Q: What does vdW-DF2 give for MoO<sub>2</sub>Cl<sub>2</sub> adsorbed on Ir(111)-(2×2)-O with 0.25 ML O in fcc hollows (molecularly adsorbed at 0.98 per nm²) (remark: a bond of the surface opens)?
A: The shortest bond from adsorbate Mo to surface O is 1.84 Å.